Calculated properties

| formula | case | functional | remark | result |
|---|---|---|---|---|
| gaseous Pd(PF3)3 | name: tris(trifluorophosphine)palladium | binary-encounter-Bethe (BEB) theory on G0W0 levels//ωB97X-D3(BJ) | not checked against measurements | electron-impact ionization rate coefficient (Maxwellian electrons, kT = 2 eV) 3.8e-16 m³/s; electron-impact ionization rate coefficient (Maxwellian electrons, kT = 3 eV) 3e-15 m³/s; electron-impact ionization rate coefficient (Maxwellian electrons, kT = 5 eV) 2.1e-14 m³/s; electron-impact ionization rate coefficient (Maxwellian electrons, kT = 10 eV) 1.2e-13 m³/s |
| amorphous InGaZnO4 (cooled at 270 K/ps) | In atom (neighbours O at 2.09, 2.13, 2.17, 2.32 and 2.44 Å; H at 1.79 Å; nearest metal Ga at 2.98 Å; 1.79 Å from the defect) at an O vacancy holding one H (charge 0; as H on metal; the missing O was bonded to 2 In and 1 Ga; nearest metals Ga at 1.9 Å, In at 2.3 Å, Zn at 2.7 Å, In at 2.7 Å and In at 3.6 Å) | LAK on r²SCAN geometries | a learned potential made the glass; it may ionize in a larger cell; this form is never the stable one in HSE06 | net s spin on the atom (in its PAW sphere) 0.002 electrons; net p spin on the atom (in its PAW sphere) 0.003 electrons; net d spin on the atom (in its PAW sphere) 0.002 electrons |
| InAs (110) surface, otherwise clean | reaction C2H5* → C2H5(g) (desorption of a radical) at a surface In atom, one As neighbor left uncapped, A_cell = 1.57 nm² | r²SCAN+rVV10 | - | length of the In-C bond before it breaks 2.18 Å |
| amorphous indium gallium zinc oxide with an atomic ratio of In:Ga:Zn = 4:2:3 | O atom (bonded to 2 In and 1 Zn; 2.38 Å from the defect) at an O vacancy with one H 3.5 Å away (charge -1; as H on metal; the missing O was bonded to 3 In and 1 Zn; the metals nearest to the vacant site are In at 1.9 Å, In at 2.2 Å, In at 2.2 Å, In at 2.4 Å and Zn at 2.9 Å) | r²SCAN | not checked against measurements; a learned potential made the glass; it may ionize in a larger cell; metals trap two of the electrons, and in HSE06 such forms are almost never as stable as charge +1; without the cell's charged background, about 0.2 eV higher per unit of positive charge; with the core hole its sign may differ | initial-state O 1s binding-energy shift (relative to its element's mean in the defect-free film) -0.14 eV; initial-state O 1s binding-energy shift (relative to the same atom without the defect) 0.41 eV |